DFT results

formula, system, functional, result
gaseous TiH3Cl⁺, "doublet, rearranged, cation of: chlorotrihydridotitanium", ωB97X-D3(BJ), highest Hirshfeld spin population among the hydrogen atoms 0.02; net Hirshfeld spin population at the Cl site -0.02
gaseous SiH3F⁺, "doublet, in loosely held pieces, cation of: fluorosilane", ωB97X-D3(BJ), highest Hirshfeld spin population among the hydrogen atoms 0.13; net Hirshfeld spin population at the F site 0.07